Simulation summary

DFT-LDA run on 1T-HfSe2 (space group P-3m1), +1.5% biaxial strain in the (0001) plane, other dimensions held finished: softest optical mode frequency at q = 0 (negative if unstable) = 97.23 cm-1
GGA-PBEsol run on cubic perovskite ZrSrO3 finished: softest optical mode frequency at q = 0 (negative if unstable) = -79.63 cm-1, average ε_∞ = 4.640, zero-frequency electronic refractive index (directional average) = 2.154, birefringence (n_e − n_o) = 0.000
PET-OMat-S+D3(BJ) (machine-learned potential) run on InGaN2 (space group P3m1), +1.2% shear strain between [0001] and [1-100] finished: softest optical mode frequency at q = 0 (negative if unstable) = 108.0 cm-1
GGA-PBE run on B5AlN6 (space group P31m) finished: softest optical mode frequency at q = 0 (negative if unstable) = 384.4 cm-1, average ε_∞ = 4.671, zero-frequency electronic refractive index (directional average) = 2.161, birefringence (n_e − n_o) = 0.018
SevenNet-l3i5 (machine-learned potential) run on Ni2RuSi6 (space group I4/mmm) finished: softest optical mode frequency at q = 0 (negative if unstable) = 110.9 cm-1
MACE-MPA-0 (machine-learned potential) run on Nb2SnPb3O9 (space group P4/mmm) finished: softest optical mode frequency at q = 0 (negative if unstable) = -66.13 cm-1
MACE-MPA-0+D3(BJ) (machine-learned potential) run on SnMg2GeO6 (space group R3) finished: softest optical mode frequency at q = 0 (negative if unstable) = 199.4 cm-1
r2SCAN meta-GGA run on AgNaSe (space group P4/nmm) (remark: doubtful) finished: softest optical mode frequency at q = 0 (negative if unstable) = 46.22 cm-1
GGA-PBE run on AlTa (space group P-6m2) finished: softest optical mode frequency at q = 0 (negative if unstable) = 168.7 cm-1
WC run on tetragonal WSi2 (space group I4/mmm), (001)-plane biaxial strain: -3.6%, cell clamped out of plane (remark: doubtful: differences from other cells or methods may come from unequal k-meshes, smearings or other settings) finished: softest optical mode frequency at q = 0 (negative if unstable) = 304.1 cm-1
GGA-PBEsol run on Al2CuNi (space group P4/mmm), biaxial ε_∥ = -1%, (100) plane finished: softest optical mode frequency at q = 0 (negative if unstable) = 153.7 cm-1
PET-OMAD-S (machine-learned potential) run on Ta2WN3 (space group P-62m) finished: softest optical mode frequency at q = 0 (negative if unstable) = 149.9 cm-1
GGA-PBEsol run on MnCrTe2 (space group Pmma), relaxed from Pmma finished: softest optical mode frequency at q = 0 (negative if unstable) = 66.78 cm-1
r2SCAN meta-GGA run on Al2AsSb (space group P3m1), +2% uniaxial strain along [1-100] finished: softest optical mode frequency at q = 0 (negative if unstable) = 45.35 cm-1
GGA-PBEsol run on InSc2N3 (space group Immm), biaxial ε_∥ = +1.2%, (001) plane finished: softest optical mode frequency at q = 0 (negative if unstable) = 133.6 cm-1, average ε_∞ = 9.610, zero-frequency electronic refractive index (directional average) = 3.100
GGA-PBE run on BiSeCl (space group Pnma), pressure: 3 GPa (remark: doubtful: the cell's symmetry or starting geometry may have kept it from a lower structure) finished: softest optical mode frequency at q = 0 (negative if unstable) = 17.06 cm-1, average ε_∞ = 7.842, zero-frequency electronic refractive index (directional average) = 2.800